r2SCAN gives orthorhombic CaCu5Al2 (Immm, #71) a 3d-projected local density of states at the Fermi level per eV per calcium atom of 0.48, a 3d-projected local density of states at the Fermi level per eV per copper atom of 0.097 and a 3p-projected local density of states at the Fermi level per eV per aluminum atom of 0.56.
r2SCAN predicts that Cu3As (Pm-3m) has a 3d-projected local density of states at the Fermi level per eV per copper atom of 0.11, a 4s-projected local density of states at the Fermi level per eV per arsenic atom of 0.035 and a 4p-projected local density of states at the Fermi level per eV per arsenic atom of 0.49.
r2SCAN gives monoclinic Ca8Rh2Ge (Cm, #8) a 3d-projected local density of states at the Fermi level per eV per calcium atom of 0.47, a 4d-projected local density of states at the Fermi level per eV per rhodium atom of 0.19, a 4s-projected local density of states at the Fermi level per eV per germanium atom of 0.019 and a 4p-projected local density of states at the Fermi level per eV per germanium atom of 0.64.
r2SCAN predicts that cubic Mn3InC (Pm-3m, #221) has a 3d-projected local density of states at the Fermi level per eV per manganese atom of 0.57, a 5s-projected local density of states at the Fermi level per eV per indium atom of 0.030, a 5p-projected local density of states at the Fermi level per eV per indium atom of 0.20 and a 2p-projected local density of states at the Fermi level per eV per carbon atom of 0.17.
r2SCAN predicts that tetragonal La2ScAgO (P4/mmm, #123) has a 5d-projected local density of states at the Fermi level per eV per lanthanum atom of 1.23, a 4f-projected local density of states at the Fermi level per eV per lanthanum atom of 0.12, a 3d-projected local density of states at the Fermi level per eV per scandium atom of 1.16, a 4d-projected local density of states at the Fermi level per eV per silver atom of 0.13 and a 2p-projected local density of states at the Fermi level per eV per oxygen atom of 0.027.
r2SCAN predicts that tetragonal La2FeAl4Ge2 (I4/mmm, #139) has a 5d-projected local density of states at the Fermi level per eV per lanthanum atom of 0.41, a 4f-projected local density of states at the Fermi level per eV per lanthanum atom of 0.060, a 3d-projected local density of states at the Fermi level per eV per iron atom of 0.66, a 3p-projected local density of states at the Fermi level per eV per aluminum atom of 0.080, a 4s-projected local density of states at the Fermi level per eV per germanium atom of 0.014 and a 4p-projected local density of states at the Fermi level per eV per germanium atom of 0.17.
r2SCAN predicts that tetragonal Sc4SiS3 (I4/mmm, #139) has a 3d-projected local density of states at the Fermi level per eV per scandium atom of 0.61, a 3p-projected local density of states at the Fermi level per eV per silicon atom of 0.13 and a 3p-projected local density of states at the Fermi level per eV per sulfur atom of 0.053.
r2SCAN gives tetragonal Ba4Sr15La (P4/mmm, #123) a 5d-projected local density of states at the Fermi level per eV per barium atom of 0.87, a 4d-projected local density of states at the Fermi level per eV per strontium atom of 0.64, a 5d-projected local density of states at the Fermi level per eV per lanthanum atom of 2.16 and a 4f-projected local density of states at the Fermi level per eV per lanthanum atom of 0.057.
r2SCAN predicts that tetragonal Pd7Ge2Bi (I4/mmm, #139) has a 4d-projected local density of states at the Fermi level per eV per palladium atom of 0.25, a 4s-projected local density of states at the Fermi level per eV per germanium atom of 0.072, a 4p-projected local density of states at the Fermi level per eV per germanium atom of 0.37, a 6s-projected local density of states at the Fermi level per eV per bismuth atom of 0.096 and a 6p-projected local density of states at the Fermi level per eV per bismuth atom of 0.65.
r2SCAN gives La2IrAgAu (P4/nmm) a 5d-projected local density of states at the Fermi level per eV per lanthanum atom of 0.73, a 4f-projected local density of states at the Fermi level per eV per lanthanum atom of 0.073, a 5d-projected local density of states at the Fermi level per eV per iridium atom of 0.14, a 4d-projected local density of states at the Fermi level per eV per silver atom of 0.047 and a 5d-projected local density of states at the Fermi level per eV per gold atom of 0.067.
r2SCAN gives NaRu2(P2O7)2 (P-1) a 4d-projected local density of states at the Fermi level per eV per ruthenium atom of 1.21, a 3p-projected local density of states at the Fermi level per eV per phosphorus atom of 0.013 and a 2p-projected local density of states at the Fermi level per eV per oxygen atom of 0.049.
r2SCAN gives orthorhombic Fe3Pt2 (Fdd2, #43) a 3d-projected local density of states at the Fermi level per eV per iron atom of 0.45 and a 5d-projected local density of states at the Fermi level per eV per platinum atom of 0.20.